DFT results

Task: estimate the r2SCAN+rVV10 result for triclinic ClRuTe in P-1, No. 2 (P-1 configuration, 62% heteroatomic pairs).
Answer: E_form -0.33 eV per atom

Q: What does r2SCAN give for rhombohedral AuCa2O6Ru in R3, No. 146?
A: The magnetization M is 0.10 μB per atom.

Task: estimate the AM05 result for tetragonal Fe2Ni3Pt in P4/mmm, No. 123 ((001)-plane biaxial strain: -2.4%).
Answer: magnetization M 1.19 μB per atom

Task: estimate the revTPSS result for NiPbH6 in R-3m.
Answer: theoretical band gap 2.66 eV